{"formula": "CuMoO4 (copper(II) molybdate)", "sg": "C2/c, no. 15", "xc": "r²SCAN+U", "largest altermagnetic splitting [eV]": 0.21, "mean altermagnetic splitting [eV]": 0.040, "lead of the best altermagnetic order over the best other [meV per magnetic atom]": 0.4}
{"formula": "Cd2Ga3P3Se2", "sg": "P2_1, no. 4", "xc": "r²SCAN+rVV10", "energy of formation [eV per atom]": -0.56}
{"formula": "Rb2AgFeCl6", "sg": "I4/m, no. 87", "case": "transition: Néel", "xc": "HSE06 fit to orders", "mean-field Néel temperature by the fit to orders in HSE06 [K]": 65, "Curie-Weiss temperature by the fit to orders in HSE06 [K]": -189, "magnon bandwidth by the fit to orders in HSE06 [meV]": 13, "magnon speed by the fit to orders in HSE06 [km/s]": 10.0}
{"formula": "AlNbN2", "sg": "P6_3/mmc, no. 194", "xc": "r²SCAN", "volume [Å³ per atom]": 9.4}
{"formula": "B2 rubidium chloride", "xc": "r²SCAN+rVV10", "shear modulus [GPa]": 14, "Young's modulus [GPa]": 36, "measured": "RbCl (Fm-3m): shear modulus 7.8 GPa; RbCl (cubic, Fm-3m): Young's modulus 21 GPa (polycrystal, 293 K)"}
{"formula": "SrC3", "sg": "R-3m, no. 166", "xc": "r²SCAN+rVV10", "density [g/cm³]": 2.92, "energy above competing phases [meV/atom]": 69, "cohesive energy [eV/atom]": 6.34, "states at Fermi level [per eV per atom]": 0.32}
{"formula": "K2Te (potassium telluride)", "sg": "Fddd, no. 70", "xc": "r²SCAN", "energy of formation [eV per atom]": -1.08}
{"formula": "TiNbVSn", "sg": "Pmmm, no. 47", "xc": "r²SCAN", "volume [Å³ per atom]": 17.6}
{"formula": "Lu2NiO4", "sg": "P21/c", "xc": "r²SCAN+U", "density [g/cm³]": 9.09, "energy above competing phases [meV/atom]": 67}
{"formula": "Hf3S5", "sg": "R-3m", "xc": "r²SCAN+rVV10", "energy of formation [eV per atom]": -1.67}
{"formula": "CrTi2Te2", "sg": "I4/mmm, no. 139", "xc": "r²SCAN", "volume [Å³ per atom]": 22.4}
{"formula": "CrVSiO4F", "sg": "C2/c, no. 15", "xc": "HSE", "computed band gap [eV]": 0.00}
{"formula": "MnCo2Ir", "sg": "Pmmm, no. 47", "xc": "r²SCAN", "net moment [μB per atom]": 1.25}
{"formula": "BaAuBi", "sg": "F-43m, no. 216", "xc": "vdW-DF-cx", "net moment [μB per atom]": 0.00}
{"formula": "MnZrSe3", "sg": "P21/m", "xc": "r²SCAN+rVV10", "largest atomic moment [μB]": 4.24, "magnetisation [T]": 0.00, "lead of parallel spins over the best other order [meV per magnetic atom]": -40}
{"formula": "LiBeAlO3", "sg": "R3m, no. 160", "xc": "r²SCAN", "energy of formation [eV per atom]": -2.94}